* an O vacancy near the interface of amorphous Al2O3 on amorphous SiO2, 5.2 Å into the amorphous Al2O3 from interface 1: HISS (remark: one site in one model; a metastable level in HSE06; the glass itself may hold the carrier; the same calculation in HSE06 missed its lab check) (-1/-2) charge transition level above the a-Al2O3 VBM 5.58 eV